* a-HfO₂ with OH coverage of 6.7 nm⁻², surface Hf atom (bonded to 6 O, and to O of the adsorbate; 2.3 Å below the adsorbate-free surface's top heavy atom; one of 2 alike) beside intact adsorbed MeCHO, surface coverage 0.84 nm⁻²: r2SCAN+rVV10 (remark: one small patch, and a learned potential made the glass; a bond of the surface opens) d_min(Hf–O) 2.02 Å, maximum bond distance r_max(Hf–O) 2.35 Å, distance from surface Hf to the bonded O atom of the adsorbate 2.27 Å